DFT results

When Y incorporated on the In sublattice in InP (charge 0, atom: In with 4 P at 2.55 to 2.56 Å, 4.2 Å from the defect) is calculated with PBEsol ΔSCF on r2SCAN geometries (remark: such values missed their lab check, which had only other elements; one k-point can split like atoms by about 0.3 eV), the core-level In 3d binding-energy shift (relative to the perfect crystal) is 0.01 eV.
We ran r2SCAN on an O vacancy near the interface of amorphous Al2O3 on β-Ga2O3(-201) (3.1 Å into the amorphous Al2O3 from interface 1) (remark: one site in one model; shallow levels aren't counted; a lower structure may be missing) and found that its stable charge across the gap of β-Ga2O3 is 2 e.
When an O vacancy near the interface of SiO₂ on the polar faces of Al₀.₂₅Ga₀.₇₅N (5.9 Å into the amorphous SiO2 from interface 1, the metal face, (0001), of Al0.25Ga0.75N against SiO2, total charge 0, reaction: among the atoms of Si-Si + H2, a step that breaks H-H and forms Si-H and Si-H) is calculated with r2SCAN (remark: one path at one site in one model; a more direct path may be much lower; may include a change elsewhere in the stack; the reactants have a lower arrangement; only H's modes are counted; not checked against measurements), the zero-point correction to the forward barrier (with hydrogen) is 0.001 eV, the zero-point correction to the forward barrier (with deuterium) is 0.001 eV, the zero-point correction to the reverse barrier (with hydrogen) is -0.104 eV, the zero-point correction to the reverse barrier (with deuterium) is -0.074 eV, the zero-point correction to the reaction energy (with hydrogen) is 0.106 eV and the zero-point correction to the reaction energy (with deuterium) is 0.075 eV.
When Mo incorporated on the Si sublattice in tetragonal ZrSiO₄ (I4₁/amd) is calculated with DD-RSH-CAM, the distance from the Mo atom to its nearest neighbour, O (charge -1) is 1.92 Å, the displacement of the Mo atom from the lattice site (charge -1) is 0.00 Å, the distance from the Mo atom to its nearest neighbour, O (charge -2) is 1.91 Å, the displacement of the Mo atom from the lattice site (charge -2) is 0.43 Å, the distance from the Mo atom to its nearest neighbour, O (charge -4) is 1.99 Å and the displacement of the Mo atom from the lattice site (charge -4) is 0.68 Å.
We ran rev-vdW-DF2 on Ti(CH3)2Cp adsorbed on Si/Ti-terminated Ti5Si3(0001) (remark: the program warned about an electronic state) and found that its net Bader charge on the adsorbate is -0.97 e, its work function change on adsorption (one adsorbate per 1.44 nm²) is -0.60 eV and its highest harmonic wavenumber of the adsorbate is 3104 cm-1.
We ran r2SCAN-D4//ωB97X-D3(BJ) on the post-reaction complex of the gas-phase protolysis SiH₃N(CH₃)₂ + CH₃C(O)OH → SiH₃OC(CH₃)(O) + HN(CH₃)₂ (calculated as a singlet) (remark: not checked against measurements) and found that its enthalpy at 298 K relative to the separated reactants is -72.6 kJ/mol.
When a foreign Pb atom on the (111) crystal face of cubic Cu (Fm3̄m) (surface: vicinal (332) (unreconstructed), step: B (close-packed, triangular microfacet), terrace width: 11.7 Å, line density: 1 Pb/7.6 Å of step, site: substitutional Pb_Cu (top layer, mid-terrace)) is calculated with PBEsol, the height above the unrelaxed terrace is 0.83 Å and the shortest Pb-Cu distance is 2.70 Å.
We ran r2SCAN+rVV10 on the band of the bend of NH bonded to C and two Mo (mixed with the bend of CH bonded to two C and two Mo; the highest in wavenumber of 3 such; one mode per cell) at the reacting site after the step aniline → NHPh* + H* (aniline dissociates at a bond to H) on bare Mo(110) (1.1 nm² cell) (remark: not checked against measurements; the product may have lower forms) and found that its infrared intensity (per cell, field normal to the surface) is 1.7 km/mol.
We ran r2SCAN + transition-state theory on H_i defect in amorphous Sn-Zn oxide, cation ratio Sn:Zn = 1:2 (N = 154 atoms, sample 5) (remark: a learned potential made the glass; the activation energy is too high, to judge by measurements on In-Ga-Zn oxides) and found that its log10 of the defect's diffusivity in cm²/s (at 100 °C, Fermi level at the conduction band minimum, with trapping at charge -1) is -14.7, its log10 of the defect's diffusivity in cm²/s (at 200 °C, Fermi level at the conduction band minimum, with trapping at charge -1) is -11.9, its log10 of the defect's diffusivity in cm²/s (at 300 °C, Fermi level at the conduction band minimum, with trapping at charge -1) is -10.1 and its log10 of the defect's diffusivity in cm²/s (at 400 °C, Fermi level at the conduction band minimum, with trapping at charge -1) is -8.9.
We ran r2SCAN+rVV10 on the etch step (*N)2(*NH)SiH + H2O(g) → (*N)2(*NH)Si(OH) + H2(g) (H2O replacing H) on β-Si₃N₄(0001) surface with 6.0 Si-H and 6.0 NH groups per nm² (supercell cross-section 1.50 nm²) (remark: not checked against measurements) and found that its adsorption energy before reaction (negative if bound) is -0.42 eV, its reaction energy (from the separated reactants to the separated products) is -1.09 eV, its reaction energy (from the separated reactants to the separated products, at the best site found) is -1.21 eV, its reaction energy (from the separated reactants to the adsorbed products, before desorption) is -1.15 eV and its desorption energy of the gaseous product is 0.06 eV.
When a-In-Al-Zn-O (In:Al:Zn = 3:1:2) containing an H_i defect is calculated with HSE06 (remark: a learned potential made the glass; the activation energy is too high, to judge by measurements on In-Ga-Zn oxides), the standard deviation over samples of the long-range migration barrier from the deepest site (charge +1) is 0.16 eV.
When Sr on Pb's site in rock-salt PbSe (Fm-3m) is calculated with r2SCAN+rVV10, the Bader charge of the Sr atom (defect charge 0) is 1.49 e.